Crystal & Symmetry & Theory & Result \\
\hline
Tl3Bi2CrTe6 & C2/m & r2SCAN+rVV10 & plasma frequency 0.32 eV; rms Fermi velocity 2.23 ×10⁵ m/s; lowest plasma frequency 0.28 eV; highest plasma frequency 0.34 eV; resistivity times mean free path along best axis 983 ×10⁻¹⁶ Ω m²; spin polarisation of current 51 % \\
GdCu(SeO3)2Cl & P-1 & r2SCAN & magnetic moment 0.00 μB/atom \\